Simulation summary

* YLiSSe [Cmm2]: MACE-MPA-0 (machine-learned potential) frequency of the lowest Γ-point optical mode (negative values denote imaginary frequencies) 32.40 1/cm
* Ti<sub>4</sub>AuAg [Cmmm]: r2SCAN frequency of the lowest Γ-point optical mode (negative values denote imaginary frequencies) 56.24 1/cm
* Ag<sub>3</sub>VTe<sub>4</sub> [P-43m], biaxially strained by -1% in the (110) plane: HISS frequency of the lowest Γ-point optical mode (negative values denote imaginary frequencies) 33.47 1/cm
* K<sub>2</sub>CuGaF<sub>6</sub> [C2/m]: r2SCAN+D4 frequency of the lowest Γ-point optical mode (negative values denote imaginary frequencies) -50.54 1/cm, one-third of the trace of the high-frequency dielectric tensor 2.015, n<sub>∞</sub> (orientational average) 1.420
* La<sub>2</sub>NiP<sub>2</sub> [I4/mmm], biaxially strained by +3% in the (100) plane: HSE06 frequency of the lowest Γ-point optical mode (negative values denote imaginary frequencies) 65.78 1/cm
* PdPtGe [P6<sub>3</sub>mc]: PBEsol frequency of the lowest Γ-point optical mode (negative values denote imaginary frequencies) 79.36 1/cm, e-ph resistivity at 300 K (I ∥ ab) 7.474 uOhm cm, c-axis electron-phonon resistivity at 300 K 9.195 uOhm cm, λ 0.247, electron mean free path λ (300 K) 14.71 nm
* Ta<sub>2</sub>ZrSi<sub>2</sub>C<sub>5</sub> [P3m1], fixed Ta<sub>2</sub>TiSi<sub>2</sub>C<sub>5</sub> cell: r2SCAN frequency of the lowest Γ-point optical mode (negative values denote imaginary frequencies) 26.10 1/cm
* Cu2HgSnSe3Te [Cm], -0.5% biaxial strain in the (010) plane: r2SCAN frequency of the lowest Γ-point optical mode (negative values denote imaginary frequencies) 33.50 1/cm
* NbTa<sub>2</sub>Mo [Fm-3m]: rev-vdW-DF2 frequency of the lowest Γ-point optical mode (negative values denote imaginary frequencies) 150.5 1/cm
* PbGe3 [I-42d]: HSE06 frequency of the lowest Γ-point optical mode (negative values denote imaginary frequencies) 46.96 1/cm
* FeTaF<sub>6</sub> [Fm-3m], +1% uniaxial strain parallel to [001]: r2SCAN (remark: doubtful: the run may have ended in a false, metastable or unconverged electronic or spin state) frequency of the lowest Γ-point optical mode (negative values denote imaginary frequencies) -533.2 1/cm
* RuRh2 [Immm]: MACE-MPA-0 (machine-learned potential) frequency of the lowest Γ-point optical mode (negative values denote imaginary frequencies) 132.0 1/cm